Computed values

vdW-DF2 gives SiH2I2 adsorbed on clean cubic TaN(100) (distorted) (coverage 0.65 per nm², reacted: split into SiH2I (on Ta) and I (on Ta), 1 I-Si bond opened) (remark: the same calculation in r2SCAN+rVV10 missed its lab check; the thin slab distorts; the surface is metastable, as it has a lower form; other products may be lower) a reactive adsorption energy from the gas (negative if exothermic) of -2.99 eV.

RPBE-D3//r2SCAN+rVV10 predicts that MoF6 adsorbed on fluorinated monoclinic HfO2(001), with 7.6 bridging F per nm² (coverage 0.95 per nm², reacted: split into MoF5 (on Hf and O) and F (on Hf), 1 Mo-F bond opened) (remark: not checked against measurements; one of several forms of this termination; the surface is metastable, as it has a lower form; other products may be lower) has a reactive adsorption energy from the gas (negative if exothermic) of -1.19 eV.

rev-vdW-DF2//r2SCAN+rVV10 gives Ti(OMe)4 adsorbed on Si(100)-(2×1), with one OH and one H on each dimer, and every OH on the same side of the row (coverage 0.85 per nm², reacted: TiC4H13O5 (with OH from the surface, on Si)) (remark: not checked against measurements; counts from the monomer, though the vapour can be largely dimers; other products may be lower) a reactive adsorption energy from the gas (negative if exothermic) of -0.92 eV.

r2SCAN+rVV10 gives Si(OEt)4 adsorbed on dried amorphous SiO2, with strained, exposed Si and 1.4 free OH per nm² (coverage 0.69 per nm², reacted: split into SiC6H15O3 (on O) and C2H5O (on Si), 1 Si-O bond opened) (remark: this method missed its lab check; one small patch, and a learned potential made the glass; the surface is metastable, as it has a lower form; other products may be lower) a reactive adsorption energy from the gas (negative if exothermic) of -2.38 eV.

vdW-DF2 predicts that N2O on an otherwise clean Ir(111) surface (coverage 0.98 per nm², reacted: split into N2 (on Ir) and O (on Ir), 1 N-O bond opened) (remark: the same calculation in r2SCAN+rVV10 missed its lab check; other products may be lower) has a reactive adsorption energy from the gas (negative if exothermic) of -2.74 eV.

r2SCAN+rVV10 gives AlMe2Cl adsorbed on fluorinated β-Ga2O3(010), with 2.9 terminal F and 8.7 bridging F per nm² (coverage 0.73 per nm², reacted: split into AlCH3 (on F and O), CH3 (on Ga) and Cl (on Ga), 1 Al-C and 1 Al-Cl bonds opened) (remark: not checked against measurements; counts from the monomer, though the vapour can be largely dimers; the surface is metastable, as it has a lower form; other products may be lower) a reactive adsorption energy from the gas (negative if exothermic) of -3.58 eV.

RPBE-D3//r2SCAN+rVV10 gives GaCl3 on (2×1) Si0.5Ge0.5(100) with the dimer dangling bonds saturated by hydrogen, one H per dimer atom (coverage 0.82 per nm², reacted: its Ga on 1 Ge, 1 of its Cl on 1 Si, inserted into a surface bond, and in the surface 1 Ge-Si bond opened) (remark: not checked against measurements; one random arrangement of the alloy; counts from the monomer, though the vapour can be largely dimers; other products may be lower) a reactive adsorption energy from the gas (negative if exothermic) of -0.87 eV.

r2SCAN+rVV10 gives trisilylamine adsorbed on bare TiN(111), ending in Ti (coverage 1.08 per nm², reacted: split into Si3NH7 (on Ti) and 2 × H (on Ti), 2 Si-H bonds opened) (remark: this method missed its lab check; the slab's magnetism is unchecked; the slab's magnetism is probably much exaggerated; other products may be lower) a reactive adsorption energy from the gas (negative if exothermic) of -8.83 eV.

RPBE-D3//r2SCAN+rVV10 predicts that SiH4 adsorbed on chlorinated rutile TiO2(110) with 2.6 terminal and 2.6 bridging Cl per nm² (coverage 0.87 per nm², reacted: split into SiH2Cl (with Cl from the surface, on O) and H2 (unbound), 2 Si-H bonds opened and 1 H-H bond formed) (remark: not checked against measurements; depends on the slab's thickness; other products may be lower) has a reactive adsorption energy from the gas (negative if exothermic) of -1.47 eV.

HSE06-D3//r2SCAN+rVV10 gives ZrCl4 on bare C-type (bixbyite) In2O3(111) (coverage 0.56 per nm², reacted: split into ZrCl3 (on In and O) and Cl (on In), 1 Zr-Cl bond opened) (remark: not checked against measurements; other products may be lower) a reactive adsorption energy from the gas (negative if exothermic) of -3.77 eV.

rev-vdW-DF2 gives Cr(CO)6 on an otherwise clean W(110) surface (coverage 0.88 per nm², reacted: split into CrC5O5 (on W) and CO (on W), 1 Cr-C bond opened) (remark: the same calculation in r2SCAN+rVV10 missed its lab check; other products may be lower) a reactive adsorption energy from the gas (negative if exothermic) of -5.15 eV.

ωB97M-V//r2SCAN+rVV10 gives Ta(NMe2)5 adsorbed on bare amorphous InGaZnO4 (coverage 0.86 per nm², reacted: split into TaC8H24N4 (on Ga and O) and C2H6N (on Ga), 1 Ta-N bond opened) (remark: not checked against measurements; one small patch, and a learned potential made the glass; other products may be lower) a reactive adsorption energy from the gas (negative if exothermic) of -3.95 eV.

vdW-DF2 predicts that BF3 adsorbed on a bare NiSi(010) slab, Pnma convention with the shortest lattice constant along b (coverage 0.89 per nm², reacted: split into BF2 (on Si) and F (on Si), 1 B-F bond opened) (remark: not checked against measurements; the thin slab distorts; the surface is metastable, as it has a lower form; other products may be lower) has a reactive adsorption energy from the gas (negative if exothermic) of -0.74 eV.

r2SCAN+rVV10 gives the H2S adsorbate on a bare (001)-oriented slab of β-Mo2N-structured tetragonal W2N (coverage 0.68 per nm², reacted: split into S (on W) and 2 × H (on W), 2 S-H bonds opened) (remark: this method missed its lab check; the clean slab may have lower forms; the surface is metastable, as it has a lower form; other products may be lower) a reactive adsorption energy from the gas (negative if exothermic) of -4.33 eV.

r2SCAN+rVV10 predicts that GaMe3 adsorbed on bare Pt(111) (coverage 0.94 per nm², reacted: split into GaCH3 (on Pt) and 2 × CH3 (on Pt), 2 Ga-C bonds opened) (remark: this method missed its lab check) has a reactive adsorption energy from the gas (negative if exothermic) of -3.84 eV.

rev-vdW-DF2//r2SCAN+rVV10 predicts that HCl adsorbed on AlN(0001) with NH2 on 3/4 of the top Al atoms and NH3 on the remaining 1/4 (coverage 1.00 per nm², reacted: split into Cl (unbound) and H (on N), 1 Cl-H bond opened) (remark: not checked against measurements; the slab has an unscreened polarization field; other products may be lower) has a reactive adsorption energy from the gas (negative if exothermic) of -1.09 eV.

rev-vdW-DF2 predicts that SiMeCl3 adsorbed on bare RuAl(110) (coverage 1.00 per nm², reacted: split into SiCH3 (on Al and Ru) and 3 × Cl (on Al and Ru), 3 Si-Cl bonds opened) (remark: the same calculation in r2SCAN+rVV10 missed its lab check; other products may be lower) has a reactive adsorption energy from the gas (negative if exothermic) of -3.29 eV.

ωB97M-V//r2SCAN+rVV10 predicts that HfCp2Cl2 adsorbed on bare monoclinic WO3(001) (coverage 0.92 per nm², reacted: split into HfC10H10Cl (on O and W) and Cl (on W), 1 Hf-Cl bond opened) (remark: not checked against measurements; other products may be lower) has a reactive adsorption energy from the gas (negative if exothermic) of -1.61 eV.

r2SCAN+rVV10 gives SiH2(NEt2)2 adsorbed on bare Ru(0001) (coverage 0.63 per nm², reacted: split into SiC8H20N2 (on Ru) and 2 × H (on Ru), 2 Si-H bonds opened) (remark: this method missed its lab check; other products may be lower) a reactive adsorption energy from the gas (negative if exothermic) of -4.45 eV.

r2SCAN+rVV10 predicts that bare m-ZrO2(-111) with adsorbed HCOOH (coverage 0.75 per nm², reacted: split into CHO2 (on Zr) and H (on O), 1 O-H bond opened) (remark: other products may be lower) has a reactive adsorption energy from the gas (negative if exothermic) of -2.74 eV.

vdW-DF2 gives SiH(NMe2)3 adsorbed on bare Co(0001) (coverage 1.19 per nm², reacted: split into SiC6H18N3 (on Co) and H (on Co), 1 Si-H bond opened) (remark: the same calculation in r2SCAN+rVV10 missed its lab check; other products may be lower) a reactive adsorption energy from the gas (negative if exothermic) of -0.70 eV.

ωB97M-V//r2SCAN+rVV10 predicts that AlMe2Cl adsorbed on β-Si3N4(0001) with 6.0 Cl and 6.0 NH per nm² (coverage 0.67 per nm², reacted: split into AlCH3Cl2 (with Cl from the surface, unbound) and CH3 (on Si), 1 Al-C bond opened) (remark: not checked against measurements; counts from the monomer, though the vapour can be largely dimers; other products may be lower) has a reactive adsorption energy from the gas (negative if exothermic) of -1.18 eV.

rev-vdW-DF2//r2SCAN+rVV10 predicts that HCl adsorbed on bare rutile SnO2(110) (coverage 0.78 per nm², reacted: split into Cl (on Sn) and H (on O), 1 Cl-H bond opened) (remark: not checked against measurements; depends on the slab's thickness) has a reactive adsorption energy from the gas (negative if exothermic) of -2.12 eV.

rev-vdW-DF2//r2SCAN+rVV10 gives CF3COOH precursor or reactant on an unpassivated α-Al2O3(0001) surface (coverage 0.73 per nm², reacted: split into C2O2F3 (on Al) and H (on O), 1 O-H bond opened) (remark: not checked against measurements; other products may be lower) a reactive adsorption energy from the gas (negative if exothermic) of -2.33 eV.

rev-vdW-DF2//r2SCAN+rVV10 gives H2S adsorption on clean P6_3mc ZnO(10-10) (coverage 0.75 per nm², reacted: split into SH (on Zn) and H (on O), 1 S-H bond opened) (remark: not checked against measurements) a reactive adsorption energy from the gas (negative if exothermic) of -1.81 eV.

rev-vdW-DF2//r2SCAN+rVV10 gives aniline adsorbed on GaN(0001), with OH on three in four of the top Ga atoms and H2O on the rest (coverage 0.95 per nm², reacted: C6H8N (with H from the surface, unbound)) (remark: not checked against measurements; the slab has an unscreened polarization field; the surface is metastable, as it has a lower form; other products may be lower) a reactive adsorption energy from the gas (negative if exothermic) of -0.86 eV.

rev-vdW-DF2 predicts that SiHCl3 adsorbed on bare NiAl(110) (coverage 1.08 per nm², reacted: split into SiHCl2 (on Ni) and Cl (on Al and Ni), 1 Si-Cl bond opened) (remark: the same calculation in r2SCAN+rVV10 missed its lab check; other products may be lower) has a reactive adsorption energy from the gas (negative if exothermic) of -1.30 eV.

HSE06-D3//r2SCAN+rVV10 predicts that Ge(100)-(2×1) with one OH and one H on each dimer (OH all on the same side of the row) and adsorbed SiCl4 (coverage 0.78 per nm², reacted: split into SiOHCl3 (with OH from the surface, unbound) and Cl (on Ge), 1 Si-Cl bond opened) (remark: not checked against measurements; other products may be lower) has a reactive adsorption energy from the gas (negative if exothermic) of -1.65 eV.

r2SCAN+rVV10 predicts that CH2 on an otherwise clean Rh(111) surface (coverage 1.01 per nm², reacted: split into CH (on Rh) and H (on Rh), 1 C-H bond opened) (remark: this method missed its lab check; other products may be lower) has a reactive adsorption energy from the gas (negative if exothermic) of -4.86 eV.

rev-vdW-DF2 predicts that W(NtBu)2(NMe2)2 adsorbed on bare Mo(110) (coverage 0.65 per nm², reacted: split into WC10H24N3 (on Mo) and C2H6N (on Mo), 1 W-N bond opened) (remark: the same calculation in r2SCAN+rVV10 missed its lab check; other products may be lower) has a reactive adsorption energy from the gas (negative if exothermic) of -4.83 eV.

HSE06-D3//r2SCAN+rVV10 gives HCl on the bare (110) surface of rutile GeO2 (coverage 0.93 per nm², reacted: split into Cl (on Ge) and H (on O), 1 Cl-H bond opened) (remark: not checked against measurements; depends on the slab's thickness) a reactive adsorption energy from the gas (negative if exothermic) of -1.86 eV.